DFT results

Mg3Pt12Ge (space group P4/mmm)
functional: r²SCAN
imaginary dielectric function ε_2 (interband only) at 0.5 eV: 53
imaginary dielectric function ε_2 (interband only) at 0.75 eV: 43
imaginary dielectric function ε_2 (interband only) at 1 eV: 35
imaginary dielectric function ε_2 (interband only) at 1.25 eV: 32
imaginary dielectric function ε_2 (interband only) at 1.5 eV: 34
imaginary dielectric function ε_2 (interband only) at 2 eV: 37

Zr6C2NS3 (space group C2/m)
functional: r²SCAN
L* (CIELAB colour): 72
CIE 1976 a* coordinate: 4
CIELAB b*: 11
chroma C*: 12